gallium nitride, Ga-site Si next to Ga-site Mn (Si_Ga–Mn_Ga), charge +1, spin 2, about Cs symmetry, nucleus: Ga with 4 N at 1.94 to 1.95 Å, 3.2 Å from the atom with the most spin, mean of 2 alike by r²SCAN on HSE06 geometries (remark: the isotropic part lacks core polarization; in a test radical the isotropic part was over 25% off the all-electron value) => isotropic hf interaction constant a of ⁶⁹Ga 20.2 MHz, axial hyperfine coupling constant b of ⁶⁹Ga (with A∥ = a + 2b) 1.37 MHz
β-Ga2O3 [C2/m], Mg on Ga's site next to Sn on Ga's site, charge +1, spin 1/2, on the Ga site with 6 O at a mean 2.00 Å and the Ga site with 6 O at a mean 2.00 Å, about C1 symmetry, nucleus: Ga with 6 O at 1.93 to 2.09 Å, 2.09 Å from the atom with the most spin by DD-PBE0 on HSE06 geometries (remark: the isotropic part lacks core polarization) => isotropic hf interaction constant a of ⁶⁹Ga -40.7 MHz, axial hyperfine coupling constant b of ⁶⁹Ga (with A∥ = a + 2b) -0.33 MHz